Computed values

## alpha-cristobalite SiO2 (101) surface carrying 4.9 × 10¹⁴ single silanols/cm², band of the Mo-O stretch of O bonded to Mo and Si (mixed with the Si-O stretch of O bonded to Mo and Si; one mode per cell) at the reacting site before the step O-MoCl4* + H2S → O-MoCl3(SH)* + HCl (earlier: MoCl5 binds at O-H and loses Cl as HCl), 1.6 nm² cell
r²SCAN+rVV10 results
bond length averaged over the stretching bonds: 1.791 angstrom
longitudinal interatomic force constant (Cartesian IFC) of the bond: 28.7 eV/Å²
relative weight of the specified vibration in the band: 52 %